Within r2SCAN+rVV10, Eu2PO3N [P-1, No. 2] is found to have a largest atom-resolved magnetic moment of 6.71 μ_B, a spontaneous magnetization of 1.70 T and an energetic preference for ferromagnetism over the lowest-lying alternative ordering of 6 meV per magnetic atom.
Within HSE06, ThI2Br2 [P4bm] is found to have a computed lowest direct bandgap of 2.72 eV.
Cu2BeSiSe4 [Pmn21] was studied in r2SCAN, where its crystal density equals 5.06 g/cm³, its formation energy with respect to competing phases equals 25 meV atom⁻¹ and its cohesive energy (E_coh) equals 3.79 eV/atom.
AgCrF6 [P-1, No. 2] was studied in DFT (HSE06), where its energy gap Eg of the HSE06 starting point for one-shot GW equals 2.47 eV.
Within PBE, YPtAs [P63/mmc, No. 194] is found to have a crystal density of 9.64 g/cm³, a formation energy with respect to competing phases of 19 meV atom⁻¹, a cohesive energy (E_coh) of 5.44 eV/atom and a Fermi-level density of states of 0.32 per eV per atom.
Cs2AuAlAs2 [P42/m, No. 84] was studied in r2SCAN, where its mean atomic volume equals 33 Å³ per atom.
Within Slack's formula on r2SCAN's elastic constants, K3Bi2O2F5 [I4/mmm, No. 139] is found to have a Slack-model lattice thermal conductivity κL at room temperature of 1.6 W/(m·K).
Within r2SCAN, KLiZrF6 [P4/nmm, No. 129] is found to have a magnetic moment per atom of 0.0 μ_B/atom.